Calculated properties

HfO2(111) [Fm-3m] on TaBO4(100) [I4_1/amd] was studied in r2SCAN+rVV10, where its work of separation equals 1.97 J m⁻², its minimum interfacial distance equals 1.94 angstrom and its interface dipole potential equals -0.914 eV. Within r2SCAN+rVV10, F-43m ZnS(110) on C2/c Y2MoO6(100) is found to have a work of separation of 0.517 J m⁻², a minimum interfacial distance of 2.02 angstrom and an interface dipole potential of 0.844 eV.